{"formula": "Ba2AlGe", "sg": "P21/m", "xc": "r²SCAN", "quadrupole coupling size (Ge) [MHz]": 15.1, "highest NQR line (Ge) [MHz]": 2.44}
{"formula": "EuAu2", "sg": "Imma", "xc": "r²SCAN", "quadrupole coupling size (Au) [MHz]": 271, "highest NQR line (Au) [MHz]": 136}
{"formula": "Ca3Ir2Zn", "sg": "No. 167", "xc": "r²SCAN", "quadrupole coupling size (Ir) [MHz]": 395, "highest NQR line (Ir) [MHz]": 197}
{"formula": "CaIrSn5", "sg": "P4/mmm", "xc": "r²SCAN", "quadrupole coupling size (Ir) [MHz]": 166, "highest NQR line (Ir) [MHz]": 83.2}